We ran r2SCAN on Mo<sub>2</sub>ScO<sub>6</sub> [P2<sub>1</sub>/c] and found that its net magnetic moment μ is 0.1 μ_B/atom.
We ran r2SCAN on Co<sub>2</sub>ZrB<sub>2</sub> [I4/mmm] and found that its net magnetic moment μ is 0.0 μ_B/atom.
We ran r2SCAN on PdAl8Si7O28 [P1] and found that its net magnetic moment μ is 0.0 μ_B/atom.
We ran r2SCAN on Ir<sub>4</sub>Ni<sub>5</sub> [I4/mmm] and found that its net magnetic moment μ is 0.6 μ_B/atom.